At the r²SCAN level, the (001) surface of Co4InO8 in F-43m (4.1 Å film) shows an ionization potential of 5.88 eV.

According to SevenNet-0+D3(BJ) (machine-learned potential), the neutral F_i defect in B2 Cu2 O6 Sr1 in I4/mcm (44-atom cell, chemical potentials of the pure elements) (remark: not the ground state) has a defect formation energy of -1.91 eV.

According to rMS-RPBEl, Si substituting for In (14-fold site) in Ca4MgIn3 in R-3m (1 in 12) (remark: doubtful: it includes the strain energy of another functional's geometry) has a substitution energy of 0.64 eV.

According to PBEsol, the Cr_Sc defect in wolframite-type scandium tantalate in P2/c (1/4 substitution) has a substitution energy of 4.67 eV.

According to PBEsol, the (110) surface of CsKAgSb in Ama2 (5.1 Å film) has a calculated band gap of 0.27 eV.

At the r²SCAN level, the (100) facet of Ti-Ni-Cu compound TiNi4Cu3 in I4/mmm (film thickness 3.6 Å) shows a surface energy of 2.16 J/m².

At the LDA level, the neutral N_i defect in Zr-Bi compound ZrBi in P213 (supercell size: 32 atoms) shows a density of states within about 0.4 eV of the Fermi level of 0.505 states/eV per atom.

At the PET-OMat-S (machine-learned potential) level, the (110) facet of Mn-Fe-Pt-Ni compound Mn4FePtNi4 in P4mm (film thickness 4.1 Å) shows a surface energy of 1.84 J/m².

At the PBEsol+DMFT level, the Hf-Ti-Ga compound HfTi2Ga2 in P4/mbm shows a largest lasting moment of a d shell in the paramagnet of 0.195 μB, a largest instantaneous moment of a d shell of 1.652 μB and a mass enhancement of the quasiparticles of 1.146.

According to PET-MAD-S 1.6 (machine-learned potential), ReB2-type tungsten diboride (10-10) (film thickness 5.0 Å) (remark: doubtful) has a surface energy of 2.96 J/m².

According to r²SCAN, wolframite indium niobate has a calculated widest gap near the Fermi level of 3.777 eV and a calculated gap between filled and empty levels of 3.777 eV.

According to r²SCAN, the (11-20) facet of lanthanum aluminum silicide LaAlSi2 in P-3m1 (film thickness 8.3 Å) has a surface energy of 0.97 J/m².

According to r²SCAN+D3(BJ), the neutral V_Sr defect in strontium zinc aluminum germanide Sr2Zn4AlGe3 in P-4m2 (30-atom cell, chemical potentials of the pure elements) has a defect formation energy of 3.38 eV.

At the PBEsol level, the Ca-Zn-Ga compound Ca3Zn2Ga in P-3m1 shows a density of states within about 0.4 eV of the Fermi level of 0.568 states/eV per atom.

At the TASK level, RbLiH2Br2Cl2 in C2 (remark: doubtful) shows a mean electron mass of 1.83 electron masses.

At the PBEsol level, a film, in (110) orientation, of Ti-W-Zn compound Ti3W2Zn (ca. 9 Å thick, outermost titanium exchanged for vanadium) shows a density of states within about 0.2 eV of the Fermi level of 1.133 states/eV per atom and a spin polarisation near the Fermi level of -9.31 %.

At the MACE-MPA-0 (machine-learned potential) level, a neutral Mg vacancy (next to 8 Mg) in D03 Mg3Y in Fm-3m (32-atom cell, Y-rich) shows a defect formation energy of 1.66 eV.

According to r²SCAN, the neutral Zr_i defect in aluminum hafnium zirconium carbide Al4HfZr2C6 in R-3m (supercell size: 52 atoms) has a largest shift of a host atom of 0.668 Å.

At the PBEsol level, Bi substituting for Sn in Ag2SnTiS4 in Pmn21 (1 in 4) shows a substitution energy of 0.83 eV.

At the PBEsol level, the neutral V_Zr defect (site 2 of 3) in yttrium zirconium nitride YZr5N6 in C2/m (36-atom cell, chemical potentials of the pure elements) shows a defect formation energy of 3.59 eV.

According to optB88-vdW, the W-Pd compound W3Pd13 in Amm2 has a density of states within about 0.4 eV of the Fermi level of 0.778 states/eV per atom.

According to vdW-DF2, the Cr_Ge defect in kesterite copper zinc germanium sulfide in I-4 (1/4 substitution) has a net spin moment of the cell of 2.001 μB and a largest spin moment on one atom of 2.010 μB.

At the PET-MAD-S 1.6 (machine-learned potential) level, the Sc-Au-In compound Sc4Au3In in R-3m shows an elastic constant C44 of 36.76 GPa, a Poisson's ratio (Hill average) of 0.318, a longitudinal speed of sound in a polycrystal of 4.034 km/s, a transverse speed of sound in a polycrystal of 2.084 km/s and an elastic Debye temperature of 255.3 K.

At the HSE06 level, the (100) facet of Sr-Ag-In-Sn compound SrAgIn2Sn in I4mm (film thickness 9.2 Å) (remark: doubtful) shows a density of states within about 0.2 eV of the Fermi level of 0.413 states/eV per atom.

At the r²SCAN+rVV10 level, Bi1 Ca4 I1 Te2 in I4/mmm shows an energy of formation of -1.69 eV per atom.

At the PET-MAD-S 1.6 (machine-learned potential) level, the Ca-Au-Al compound CaAuAl2 in Cmcm shows a bulk modulus of 70 GPa.

At the PBEsol level, the (10-10) surface of FeNi2 in P-62m (11.7 Å film) shows a mean distance to the nearest neighbour of 2.362 Å, a distance between the film's outermost nuclei of 9.875 Å and a shortest distance between two atoms of 2.334 Å.

At the PBEsol level, a neutral Ag vacancy in Pd5Ag2Te in I4mm (32-atom cell) shows a density of states within about 0.4 eV of the Fermi level of 0.497 states/eV per atom.

At the PBEsol level, the neutral V_Sr defect in Sr-Pd-Sn-Bi compound Sr3PdSn3Bi2 in P31m (27-atom cell, chemical potentials of the pure elements) (remark: doubtful) shows a defect formation energy of 2.48 eV.

At the vdW-DF-cx level, the (110) facet of thallium indium fluoride TlInF3 in C2/m (film thickness 16.7 Å) shows an ionization potential of 5.72 eV.

At the r²SCAN level, the F_P defect in molybdenum phosphide in P3m1 (1/18 substitution) shows a density of states within about 0.4 eV of the Fermi level of 0.448 states/eV per atom.

At the PBEsol+SOC level, the Si_P defect (site 6 of 6) in Al4 B3 Ga1 P8 in Cm (Si doping level: 12.5%) shows a calculated widest gap near the Fermi level of 0.541 eV and a calculated gap between filled and empty levels of 0.000 eV.